## BiCa2O6Sc (space group R-3)
HSE06 results
volume: 13.1 Å³ per atom